Computed values

- fluorite-type NiSi2, (111) surface, thickness t = 9.3 Å: PBE (remark: doubtful: it includes the strain energy of another functional's geometry) surface energy γ 0.99 J/m²
- WSeTe (#186), isolated sheet, 3 layers thick: HSE06@PBE (remark: doubtful: the step to a band edge, which was taken from another method's bands, may not hold here) electron affinity 4.72 eV